DFT results

| formula | symmetry | case | method | result |
|---|---|---|---|---|
| PbGeSi10 | P1 | - | PET-OMat-S (machine-learned potential) | volume 22.0 Å³ per atom |
| CdHgSeTe(11-20) slab | P3m1, trigonal | 11.4 Å film | GGA-PBE | electron affinity 4.39 eV |
| PbSi5C6 | P3m1, trigonal | Si_C (q = 0) (site 1 of 6), 36-atom cell, from the pure elements | MACE-MPA-0 (machine-learned potential) | defect formation energy 3.52 eV |
| RuNbO4 | Cmmm, orthorhombic | N_O (next to 2 Nb and 1 Ru), 1 in 16 | GGA-PBEsol | density of states within about 0.4 eV of the Fermi level 0.629 states/eV per atom |